Computed values

## Li2TiTeO6 (space group R3)
HSE06 hybrid DFT results
density: 4.427 g cm⁻³
average nearest-neighbor distance ⟨dNN⟩: 1.931 Å
a-axis length: 5.095 Å
c: 14.28 Å
average bond length from Li to its 6 closest atoms: 2.217 Å

## RuFeP₂ (space group C2)
DFT (PBEsol) results
density: 7.327 g cm⁻³
average nearest-neighbor distance ⟨dNN⟩: 2.298 Å
average bond length from Ru to its 6 closest atoms: 2.348 Å
average bond length from Fe to its 6 closest atoms: 2.351 Å

## Sr2Sc2CuAgTe6 (space group Amm2)
HSE06 hybrid DFT results
density: 5.829 g cm⁻³
average nearest-neighbor distance ⟨dNN⟩: 2.843 Å
a-axis length: 11.02 Å
lattice parameter b: 4.302 Å
c: 14.46 Å
average bond length from Cu to its 4 closest atoms: 2.631 Å

## Mg₁₂S₁₀TeSe (space group C2)
HSE06 hybrid DFT results
density: 2.384 g cm⁻³
average nearest-neighbor distance ⟨dNN⟩: 2.471 Å
a-axis length: 11.53 Å
lattice parameter b: 11.52 Å
c: 9.063 Å
∠(a, c) of the conventional cell: 108.5 degrees

## Zn₃AuPd₅Mg₃ (space group Imm2)
DFT (PBEsol) results
density: 9.369 g cm⁻³
average nearest-neighbor distance ⟨dNN⟩: 2.675 Å
a-axis length: 4.085 Å
lattice parameter b: 12.19 Å
c: 7.106 Å
average bond length from Pd to its 12 closest atoms: 2.758 Å

## ordered Ga₀.₄Al₀.₆P (space group Cm)
HSE06 hybrid DFT results
density: 3.053 g cm⁻³
average nearest-neighbor distance ⟨dNN⟩: 2.366 Å
a-axis length: 12.82 Å
lattice parameter b: 3.865 Å
c: 9.467 Å
∠(a, c) of the conventional cell: 119.5 degrees

## Pu2TaRh9 (space group P-3m1)
DFT (PBEsol) results
density: 14.83 g cm⁻³
average nearest-neighbor distance ⟨dNN⟩: 2.743 Å
a-axis length: 5.513 Å
c: 6.784 Å
average bond length from Pu to its 12 closest atoms: 2.765 Å
average bond length from Ta to its 12 closest atoms: 2.754 Å

## HfZrRuSi2 (space group C2/m)
r2SCAN meta-GGA results
density: 8.499 g cm⁻³
average nearest-neighbor distance ⟨dNN⟩: 2.521 Å
a-axis length: 9.984 Å
lattice parameter b: 3.996 Å
c: 9.484 Å
∠(a, c) of the conventional cell: 118.1 degrees

## Pt₈Sc₄Y₃La (space group I4/mmm)
r2SCAN meta-GGA results
density: 11.23 g cm⁻³
average nearest-neighbor distance ⟨dNN⟩: 2.869 Å
a-axis length: 6.808 Å
c: 13.69 Å
average bond length from Y to its 14 closest atoms: 3.205 Å
average bond length from La to its 14 closest atoms: 3.245 Å

## ReW₂Mo₂S₉Te (space group Cm)
r²SCAN+D3(BJ) results
density: 6.815 g cm⁻³
average nearest-neighbor distance ⟨dNN⟩: 2.412 Å
a-axis length: 18.06 Å
lattice parameter b: 3.234 Å
c: 9.727 Å
∠(a, c) of the conventional cell: 94.52 degrees

## AuCu₃Ba₄As₄ (space group Imm2)
r2SCAN meta-GGA results
density: 6.642 g cm⁻³
average nearest-neighbor distance ⟨dNN⟩: 2.810 Å
a-axis length: 4.400 Å
lattice parameter b: 18.43 Å
c: 7.625 Å
average bond length from Cu to its 3 closest atoms: 2.516 Å

## KCsTeCl₄I₂ (space group I4̄m2)
r2SCAN meta-GGA results
density: 3.530 g cm⁻³
average nearest-neighbor distance ⟨dNN⟩: 2.930 Å
average bond length from Cs to its 12 closest atoms: 3.873 Å
average bond length from K to its 12 closest atoms: 3.873 Å